Calculated properties

Q: What does vdW-DF3-opt2 give for a Bi substitutional on Se (BiSe) (site 3 of 4) in 4H(a)-TaSe₂ (1 out of 24) (remark: doubtful: it includes the strain energy of another functional's geometry)?
A: The substitution energy is 2.18 eV.